Computed values

Task: estimate the r²SCAN+rVV10 result for orthorhombic HfSc4Sb5 in Immm.
Answer: Drude plasma frequency 3.10 eV, square root of the mean-square Fermi velocity 6.13 ×10⁵ m/s, ρλ 32.4 ×10⁻¹⁶ Ω m², lowest plasma frequency ωp 2.56 eV, maximum Drude plasma frequency 3.44 eV and best-axis ρλ 27.2 ×10⁻¹⁶ Ω m²

Task: estimate the r2SCAN result for tetragonal Fe5TaTi4 in P4/mmm.
Answer: Drude plasma frequency 2.97 eV, square root of the mean-square Fermi velocity 3.27 ×10⁵ m/s, ρλ 19.8 ×10⁻¹⁶ Ω m², lowest plasma frequency ωp 2.77 eV, maximum Drude plasma frequency 3.07 eV and best-axis ρλ 19.0 ×10⁻¹⁶ Ω m²

Q: What does r2SCAN give for La2Cu4InGa3 in P-4m2?
A: The Drude plasma frequency is 4.76 eV, the square root of the mean-square Fermi velocity is 5.39 ×10⁵ m/s, the ρλ is 12.7 ×10⁻¹⁶ Ω m², the lowest plasma frequency ωp is 3.91 eV, the maximum Drude plasma frequency is 5.14 eV and the best-axis ρλ is 10.9 ×10⁻¹⁶ Ω m².

Task: estimate the r2SCAN result for HfCuSn in P63mc.
Answer: Drude plasma frequency 3.38 eV, square root of the mean-square Fermi velocity 5.00 ×10⁵ m/s, ρλ 23.0 ×10⁻¹⁶ Ω m², lowest plasma frequency ωp 2.31 eV, maximum Drude plasma frequency 4.85 eV and best-axis ρλ 12.0 ×10⁻¹⁶ Ω m²

Task: estimate the r2SCAN result for tetragonal RuMn5V4 in P4/mmm.
Answer: Drude plasma frequency 3.50 eV, square root of the mean-square Fermi velocity 3.01 ×10⁵ m/s, ρλ 14.5 ×10⁻¹⁶ Ω m², lowest plasma frequency ωp 2.87 eV, maximum Drude plasma frequency 3.78 eV and best-axis ρλ 12.6 ×10⁻¹⁶ Ω m²

Q: What does r2SCAN give for orthorhombic Ga6Cu5Ca3 in Pmmn?
A: The Drude plasma frequency is 4.29 eV, the square root of the mean-square Fermi velocity is 5.66 ×10⁵ m/s, the ρλ is 16.2 ×10⁻¹⁶ Ω m², the lowest plasma frequency ωp is 2.90 eV, the maximum Drude plasma frequency is 5.39 eV and the best-axis ρλ is 10.6 ×10⁻¹⁶ Ω m².

Task: estimate the r2SCAN result for hexagonal PtRhTi in P63/mmc.
Answer: Drude plasma frequency 3.59 eV, square root of the mean-square Fermi velocity 3.49 ×10⁵ m/s, ρλ 13.8 ×10⁻¹⁶ Ω m², lowest plasma frequency ωp 3.13 eV, maximum Drude plasma frequency 4.37 eV and best-axis ρλ 8.50 ×10⁻¹⁶ Ω m²

Q: What does r2SCAN give for monoclinic Sc4AuTeSe2 in P2/m?
A: The Drude plasma frequency is 2.86 eV, the square root of the mean-square Fermi velocity is 3.52 ×10⁵ m/s, the ρλ is 22.5 ×10⁻¹⁶ Ω m², the lowest plasma frequency ωp is 2.31 eV, the maximum Drude plasma frequency is 3.17 eV and the best-axis ρλ is 18.4 ×10⁻¹⁶ Ω m².